{"compound": "NiCu intermetallic", "space_group": "Pm-3m, no. 221", "method": "revPBE", "remark": "doubtful: it includes the strain energy of another functional's geometry", "relative energy vs. the P4/mmm polymorph [meV per atom]": 19.17}
{"compound": "ordered Mg0.5Zn0.5O", "space_group": "P3m1, no. 156", "method": "DFT (LDA)", "relative energy vs. the P4/mmm polymorph [meV per atom]": 21.91}
{"compound": "AuIn intermetallic", "space_group": "Pm-3m, no. 221", "method": "PET-OMat-S (machine-learned potential)", "relative energy vs. the P4/mmm polymorph [meV per atom]": 14.49}
{"compound": "strontium zirconium titanium oxide Sr2ZrTiO6", "space_group": "Fm-3m, no. 225", "method": "rigid-ion Morse (force field)", "relative energy vs. the P4/mmm polymorph [meV per atom]": -9.69}